Computed values

amorphous SiO₂ with 4.1 OH/nm², reaction O-H* + HfI4 → O-HfI3* + HI at a full inhibitor layer of (dimethylamino)trimethylsilane (bound by SiMe3(NMe2) + H* → SiC3H9* + C2H7N; 2.8 per nm²), 1.45 nm² cell, gas at 10 Pa
functional: transition-state theory on r2SCAN+rVV10
remark: not checked against measurements; an unconfirmed saddle; one patch of a glass that a learned potential made; the slab has a lower form; with estimated vibrations
log10 of the net rate per site in s⁻¹ at 150 °C, ignoring competing reactions: -18.7
log10 of the net rate per site in s⁻¹ at 250 °C, ignoring competing reactions: -15.4
log10 of the net rate per site in s⁻¹ at 350 °C, ignoring competing reactions: -13.0

clean Ru(0001), reaction [C4H7O2]* + HfCl4 → Cl* + [C4H7O2]HfCl3* at a full inhibitor layer of butanoic acid (bound by nPrCOOH → C4H7O2* + ½ H2; 6.3 per nm²), less one molecule per cell,, 1.57 nm² cell, gas at 10 Pa
functional: transition-state theory on r2SCAN+rVV10
remark: not checked against measurements; from a constrained structure, not a true saddle; the product can fall back, so it assumes a further step that takes 1 s; the top may be a constrained point on the way into the layer; with estimated vibrations
log10 of the net rate per site in s⁻¹ at 150 °C, ignoring competing reactions: -14.9
log10 of the net rate per site in s⁻¹ at 250 °C, ignoring competing reactions: -14.1
log10 of the net rate per site in s⁻¹ at 350 °C, ignoring competing reactions: -13.9